Computed values

We ran rVV10 on CAuClSe (space group Cmcm) (-0.5% biaxial strain in the (010) plane) (remark: doubtful) and found that its electron effective mass m* is 0.91 m_0.
When BiSbSeTe2 (space group R3m) is calculated with HSE06+D3(BJ) (remark: doubtful: it includes the strain energy of another functional's geometry), the E_f is -0.2 eV atom⁻¹.
We ran TPSS on B19 VPt (at 5 GPa) and found that its D(E) averaged from about 0.2 eV below to about 0.2 eV above E_F is 0.974 states/eV per atom and its average Fermi velocity is 3.246 10⁵ m/s.
We ran rev-vdW-DF2 on AgAlP2SeS5 (space group P1) and found that its electron effective mass m* is 0.31 m_0.
We ran EAM (force field) on FeCo2Ni (space group I4/mmm) and found that its cell volume per atom is 11 A^3/atom.
When C4H4N8O2 (space group P21/c) (+2.4% uniaxial strain along [001], other dimensions held) is calculated with HISS, the computed band gap E_g is 4.1 eV.
When Cu3Ge (space group Pm-3m) is calculated with MN12-SX, the D(E) averaged from about 0.2 eV below to about 0.2 eV above E_F is 0.230 states/eV per atom and the average Fermi velocity is 13.14 10⁵ m/s.
We ran DFT (r2SCAN) on α-BeI2 (space group Ibam) and found that its electron effective mass m* is 0.88 m_0.